Calculated properties

a mean-field microkinetic model on rev-vdW-DF2 (worse than guessing on published processes) run on thermal ALD of TiSi2 on Si/Ti-terminated C54-TiSi2(131) (axes a < b < c) from Ti(N(CH3)2)3Cp, then SiH3CH3, doses: 10 Pa for 2 s then 100 Pa for 10 s, with 5 s purges (remark: this model missed its lab check; the precursor already loosens a ligand as it lands; the model has no sink for the precursor's carbon, so any that stays limits growth; saturation is unsure, as dense layers rebuild the surface; no growth of TiSi2, with solid C favoured; that may be false, as this functional puts deposition too far uphill) finished: net Si growth per cycle (200 °C) = 0.00 atoms/nm², net Ti growth per cycle (200 °C) = 0.00 atoms/nm², net Si growth per cycle (400 °C) = 0.00 atoms/nm², net Ti growth per cycle (400 °C) = 0.00 atoms/nm²